{"compound": "MnIn2SnO6", "space_group": "R3", "system": "(11-20) surface, ending in O over O, O and MnIn2Sn, from the bulk band edges", "method": "r2SCAN+U", "electron affinity [eV]": 5.4}
{"compound": "CsCuBr3", "space_group": "C2221", "system": "(001) surface, ending in CsBr over Br, from the bulk band edges", "method": "r2SCAN+rVV10", "electron affinity [eV]": 5.0}